We ran PBEsol+DMFT on B2 Co1 Cr2(101) (space group P4/mbm) (6.5 Å film) and found that its largest lasting moment of a d shell in the paramagnet is 3.948 μB and its largest instantaneous moment of a d shell is 4.105 μB. We ran DFT-PBEsol on a neutral Ca monovacancy in Ca1 In1 La2 (space group P4/mmm) (32-atom cell) and found that its density of states within about 0.4 eV of the Fermi level is 1.166 states/eV per atom. We ran PBEsol0 on Br incorporated on the F sublattice (site 2 of 3) in Ca1 Cr1 F5 (space group C2/c) (1 in 20) and found that its computed widest gap near the Fermi level is 5.101 eV, its computed gap between filled and empty levels is 5.101 eV, its net spin moment of the cell is 12 μB and its largest spin moment on one atom is 2.555 μB. When a neutral Nb vacancy (site 3 of 3) in TaNb3VN5 (space group Amm2) (50-atom cell) is calculated with DFT-PBEsol, the density of states within about 0.4 eV of the Fermi level is 0.224 states/eV per atom. When Ag1 Ba1 Mg2 Si1(100) (space group I4mm) (9.1 Å film) is calculated with vdW-DF2, the density of states within about 0.2 eV of the Fermi level is 0.506 states/eV per atom. We ran PET-OMAD-S (machine-learned potential) on a neutral Te monovacancy (site 1 of 5) in Pb5 Sn3 Te8 (space group Cmmm) (32-atom cell, from the pure elements) and found that its formation energy is 1.89 eV. We ran DFT-r2SCAN on neutral Mg on the La site (site 2 of 2) in La2 Mg1 Y1 (space group I-4m2) (36-atom cell) and found that its density of states within about 0.4 eV of the Fermi level is 1.412 states/eV per atom. When a two-dimensional crystal of Bi1 Br1 S1 (space group P2_1/m) (1 layer) is calculated with rVV10, the electron affinity is 5.11 eV. When a neutral In-on-Sc antisite (site 2 of 2) in Y2Sc5InN8 (space group P4/mmm) (32-atom cell, from the pure elements) is calculated with PET-OMAD-S (machine-learned potential), the formation energy is 4.62 eV. When a neutral vanadium monovacancy in Ni1 V1 (space group P4/nmm) (32-atom cell, Ni-rich) is calculated with PET-OMat-S (machine-learned potential), the formation energy is 2.43 eV. When Ga incorporated on the Sn sublattice in Fe2 Sn1 Ta1 (space group Fm-3m) (1 in 8) is calculated with SevenNet-l3i5 (machine-learned potential) (remark: not the ground state), the substitution energy is -0.82 eV. When N1 Y3 Zn1 (space group Pnma) is calculated with HISS (remark: doubtful: the average over energy may be far from the value at the Fermi level itself, and can even change the other way), the density of states within about 0.4 eV of the Fermi level is 0.160 states/eV per atom. We ran DFT (LDA) on As1 O16 P2 Sb1 Sc4 (space group Immm) (remark: doubtful: it includes the strain energy of another functional's geometry) and found that its energy of mixing from Sc2PSbO8 and Sc2PAsO8 in the Cmmm structure is 3.480 meV/atom. When Ni incorporated on the Co sublattice in a sheet of Au1 Co1 F6 (1 in 4) is calculated with DFT-r2SCAN, the ionization energy is 8.73 eV. We ran PET-OMat-S (machine-learned potential) on Ni incorporated on the N sublattice in pyrite-type PtN2 (1 in 16) and found that its substitution energy is 3.36 eV. When Heusler TaCo2Al(110) (6.2 Å film) is calculated with DFT (LDA), the density of states within about 0.2 eV of the Fermi level is 0.836 states/eV per atom and the largest spin moment on one atom is 0.002 μB. We ran MACE-MPA-0 (machine-learned potential) on Cu1 S3 Sb1 (space group C2/m) and found that its formation energy is -0.03 eV/atom. When Ag1 Ba3 Cu2 In3 Mg6 (space group Fmm2) is calculated with DFT-PBEsol, the computed band gap is 0.00 eV. When neutral Al on the Zn site in Al2 Cu4 Ti1 Zn1 (space group P4/mmm) (32-atom cell, from the pure elements) is calculated with DFT-r2SCAN, the formation energy is -0.30 eV. We ran DFT-PBEsol on neutral P on the Zn site in Ac1 N4 P1 Zn2 (space group I-42m) (32-atom cell, from the pure elements) and found that its formation energy is 2.26 eV. We ran DFT-PBEsol on RuRh5Al6 (space group Immm) and found that its computed band gap is 0.00 eV. We ran PET-OMAD-S (machine-learned potential) on Ca5 Mg4 Y1(101) (space group P4/mmm) (7.6 Å film) and found that its surface energy is 0.63 J/m2. When a neutral In monovacancy in a sheet of In1 Sb2 Te4 (28-atom cell) is calculated with DFT-PBEsol, the density of states within about 0.4 eV of the Fermi level is 0.306 states/eV per atom. We ran r²SCAN+SOC on a two-dimensional crystal of Hf2 Se6 Ta1 (space group C2/m) (2 layers) and found that its work function is 4.99 eV. When Sn incorporated on the Ga sublattice in Al5 Ga1 Sb6 (space group R3) (1 in 4) is calculated with DFT (LDA), the substitution energy is 1.03 eV. We ran vdW-DF-C09 on Ga4 In4 S1 Se1 Te6 (space group Pm) and found that its density of states within about 0.4 eV of the Fermi level is 0.390 states/eV per atom. When Ca1 Nb1 O8 V1 Zr1 (space group I-4m2) is calculated with GW (G0W0@HSE06), the computed band gap is 5.32 eV. We ran HISS on neutral Si on the Pt site (10-fold site) in Ca2 Pt6 Si3 (space group P31m) (33-atom cell) and found that its density of states within about 0.4 eV of the Fermi level is 0.315 states/eV per atom. We ran r²SCAN+SOC on neutral N in an interstitial position in Ga1 S3 Te4 Y8 (space group R-3m) (32-atom cell) and found that its density of states within about 0.4 eV of the Fermi level is 0.358 states/eV per atom. When Ag2 Ba1 Se2 Si1 Te2(110) (space group Fmm2) (14.5 Å film) is calculated with HISS, the computed smallest direct gap is 2.181 eV. We ran DFT-PBEsol on Pt incorporated on the Ir sublattice (12-fold site) in Hf1 Ir3 Y2 (space group P4/mmm) (1 in 27) and found that its substitution energy is -0.67 eV. When the (010) surface of TiV6Mo5 (space group Cmmm) (19.4 Å film) is calculated with DFT-r2SCAN, the work function is 4.73 eV.